DFT results

Calculations on IrSi [Pnma] (0.2 at.% excess Si) with RPBE + dilute-defect thermodynamics (remark: the same calculation in r2SCAN missed its lab check on diffusion in compounds; the perfect crystal would probably distort at 0 K; a lower path may exist; the crystal distorts easily, so it may depend on the cell; may not be converged with the cell's size) yield a c-axis effective activation energy for diffusion mediated by Ir vacancies at 300 °C, E_f + Em of 2.94 eV, a c-axis effective activation energy for diffusion mediated by Si vacancies at 300 °C, E_f + Em of 4.71 eV, a total effective activation energy Qc for diffusion parallel to the c axis by the Ir antisite/vacancy defect pair at 300 °C, sum of formation and migration terms of 9.17 eV, a total effective activation energy Qc for diffusion parallel to the c axis by the Si antisite/vacancy defect pair at 300 °C, sum of formation and migration terms of 2.87 eV, an effective activation energy for divacancy-mediated diffusion along the c axis at 300 °C (formation + migration) of 4.65 eV and an apparent activation energy for diffusion parallel to c by the Ir interstitial mechanism at 300 °C, formation and migration energies combined of 5.36 eV.